{"formula": "high-temperature Y(BH4)3", "xc": "r²SCAN", "remark": "without LO-TO splitting", "highest phonon wavenumber at q = 0 (without LO–TO splitting) [1/cm]": 2444}
{"formula": "Si2Se", "sg": "Cmcm", "xc": "r²SCAN+rVV10", "remark": "without LO-TO splitting", "highest phonon wavenumber at q = 0 (without LO–TO splitting) [1/cm]": 530}